First-principles data

We ran r2SCAN on r2SCAN+rVV10 geometries on reacted SiH(NMe2)3 (split into C6H18N3Si (on O) and H (on Ga)) on amorphous InGaZnO4 surface at a coverage of 6.9 OH per nm² (adsorbate coverage of 0.86 per nm²) (remark: one small patch, and a learned potential made the glass; the surface is metastable, as it has a lower form; other products may be lower) and found that its ΔVL on adsorption with respect to the adsorbate-free substrate is -0.52 eV. When magnesium on the nickel site in nickel monosilicide (space group Pnma) (chemical potentials bounded by the elemental phases or spontaneous vacancy formation, competing compounds not considered) is calculated with PBEsol on r2SCAN geometries (remark: not checked against measurements), the Mg impurity formation energy in the Ni-rich limit, referenced to bulk Mg is 2.88 eV and the Mg impurity formation energy in the Si-rich limit, referenced to bulk Mg is 1.70 eV. We ran a mean-field microkinetic model on rev-vdW-DF2 (worse than guessing on published processes) on thermal ALD of Ru on Ru(0001) using Ru(TMM)(p-cymene) followed by N2H4 (doses: 10 Pa for 2 s then 100 Pa for 10 s, with 5 s purges, cymene: p-cymene, tmm: trimethylenemethane) (remark: this model missed its lab check; the model has no sink for the precursor's carbon, so any that stays limits growth; rests on which adsorbates are assumed to crowd each other; the precursor may go on decomposing, so the real window may end far lower; the film may be impure) and found that its onset temperature of the ALD window in a scan from 50 to 400 °C is 350 °C. When the dissociation of rearranged Al(SiCl3)Cl2⁺ into Al(SiCl3)Cl⁺ and Cl in the gas phase is calculated with ωB97M-V//ωB97X-D3(BJ) (remark: not checked against measurements), the fragmentation energy at 0 K is 2.90 eV. When a pair of neutral I and Tl atoms in vacuum (energies in the center-of-mass system, collision at zero impact parameter, lowest state found) is calculated with scalar-relativistic PBE0 (remark: not checked against measurements), the r_min at 300 eV is 1.048 angstrom, the r_min at 1000 eV is 0.785 angstrom and the r_min at 3000 eV is 0.576 angstrom. When lanthanum on the magnesium site in magnesium oxide (space group Fm-3m) (+1 charge state, 1 × 10²⁰ defects per cm³, excluding phonon scattering by free carriers) is calculated with r2SCAN + T-matrix and Boltzmann transport (remark: this method missed its lab check on dopants that give free carriers), the lattice thermal conductivity at 300 K with defect scattering from the mass difference only is 43.0 W/m·K. When a vacancy of Si next to interstitial O in diamond cubic Si (space group Fd-3m) (charge -1, spin 1/2, about C2v symmetry, nucleus: Si with 4 Si at 2.36 to 2.37 Å, 6.08 Å from the atom with the most spin, mean of 2 alike) is calculated with DFT-HSE06 (remark: the isotropic part lacks core polarization), the A_iso(²⁹Si) is -12.0 MHz and the anisotropic part b of the silicon-29 hyperfine interaction (where A∥ = a + 2b) is -1.70 MHz. When the elementary step CH2NH2* → CH2NH* + H* on the Ru/Si-terminated (110) surface of RuSi in the CsCl structure type is calculated with rev-vdW-DF2, the r(N···H) of the scissile bond in the transition structure is 1.56 angstrom, the magnitude of the imaginary vibrational wavenumber at the saddle point, slab kept rigid is 975 cm^-1, the q_ads(TS), net Bader charge is -0.73 e and the ZPE difference between transition state and initial state is -0.25 eV. When arsenic on the yttrium site in C-type yttrium oxide (lattice site of multiplicity 8 and Wyckoff letter a, bonded to 6 O, bond lengths averaging 2.28 Å) is calculated with DFT-r2SCAN, the minimum As–O interatomic distance in charge state +2 is 1.91 angstrom, the off-center distance of the As dopant, charge state +2 is 0.00 angstrom, the minimum As–O interatomic distance in charge state 0 is 1.90 angstrom and the off-center distance of the As dopant, charge state 0 is 0.34 angstrom. We ran transition-state theory on rev-vdW-DF2//r2SCAN+rVV10 on the reaction PH3(g) → PH2* + H* (dissociative adsorption) at the two atoms of one dimer (bare Ge and bare Ge) on clean Ge(001)-2×1, strained by −3.0% in its plane (2.41 nm² cell) (remark: r2SCAN+rVV10 missed its lab check on barriers) and found that its log10 of the rate in s⁻¹ per unoccupied site for gas-phase reactant at 1 Torr crossing the barrier at 300 °C is 0.9, its log10 of the rate in s⁻¹ per unoccupied site for gas-phase reactant at 1 Torr crossing the barrier at 400 °C is 1.1, its log10 of the rate in s⁻¹ per unoccupied site for gas-phase reactant at 1 Torr crossing the barrier at 500 °C is 1.3, its base-10 logarithm of the rate constant (s⁻¹) at 300 °C, with the adsorbed state as the initial state is 4.7, its base-10 logarithm of the rate constant (s⁻¹) at 400 °C, with the adsorbed state as the initial state is 5.9 and its base-10 logarithm of the rate constant (s⁻¹) at 500 °C, with the adsorbed state as the initial state is 6.7. We ran r2SCAN+rVV10 on the reaction Hf(NMe2)3* → Hf(NMe2)2* + NMe2* (further dissociation; following Hf(NMe2)4 → Hf(NMe2)3* + NMe2*; the grafted Hf is bonded to one N of the surface) on bare TiN(100) surface (1.16 nm² surface cell) (remark: not checked against measurements; its electronic state is in doubt; other bonds change too) and found that its energy change of the reaction is 0.70 eV. When a bilayer van der Waals heterostructure of SnSe2 on GaSe in the antiparallel AbbA CbA configuration (atomic planes listed from the bottom, A/B/C for anions, layers strained to share one in-plane unit cell) is calculated with rev-vdW-DF2 (remark: not checked against measurements), the E_v vs. top-surface vacuum level is -5.885 eV and the conduction band edge E_c relative to the vacuum level on the upper side is -5.415 eV. When an In atom (neighbours O at 2.15, 2.16, 2.16, 2.28 and 2.35 Å; H at 1.93 Å; nearest metal Ga at 3.14 Å; 1.93 Å from the defect) at an O vacancy holding two H (charge +2; as one H on metal and a hydroxyl; the missing O was bonded to 4 In; nearest metals In at 2.1 Å, In at 2.3 Å, In at 2.6 Å, In at 2.6 Å and In at 3.3 Å) in amorphous InGaZnO_x (In/Ga/Zn molar ratio 4/2/3) is calculated with r2SCAN ΔSCF (remark: not checked against measurements; a learned potential made the glass; without the cell's charged background, about 0.2 eV higher per unit of positive charge), the indium 3d core-level binding energy minus its mean value in the film without defects is 0.20 eV. We ran DFT-r2SCAN on an O atom (bonded to 1 Ga and 2 Zn; 3.05 Å from the defect) at an O vacancy (charge 0; the missing O was bonded to 2 Ga and 1 Zn; nearest metals Ga at 1.5 Å, Ga at 1.6 Å, Zn at 2.1 Å, Zn at 3.4 Å and Ga at 3.5 Å) in amorphous InGaZnO_x (In/Ga/Zn molar ratio 1/2/1) (remark: not checked against measurements; a learned potential made the glass; with the core hole its sign may differ) and found that its ΔE_B(O 1s, initial state) with respect to the pristine-film O average is -0.34 eV and its ΔE_B(O 1s, initial state) with respect to the same site in the defect-free cell is -0.10 eV. When Cl on S's site beside a vacancy of S across the layer in free-standing monolayer 2H-MoS2 is calculated with DFT-HSE06 (remark: such sites, shapes and spins missed their lab check), the spin magnetic moment per supercell, charge state -1 is 2 Bohr magnetons, the d_NN(Cl–Mo), q = -1 is 2.42 angstrom and the Bader charge on Cl (q = -1) is -0.57 e. When the reaction MoCp(CO)2(NO)* + H* → Mo(CO)2(NO)* + CpH* on Mo(110) precovered with 11.4 H per nm² (surface cell area 1.75 nm²) is calculated with harmonic transition-state theory on optB88-vdW//rev-vdW-DF2 (remark: the same calculation in rev-vdW-DF2 missed its lab check on clean surfaces' barriers; an adsorbed state may be short-lived; only an estimate, as no saddle converged; may be too fast, as any rise to the separated fragments isn't counted), the log10 of the site-normalized forward rate constant in s⁻¹ at unit coverages, 200 °C is -38.4, the log10 of the site-normalized forward rate constant in s⁻¹ at unit coverages, 300 °C is -28.9 and the log10 of the site-normalized forward rate constant in s⁻¹ at unit coverages, 400 °C is -22.3.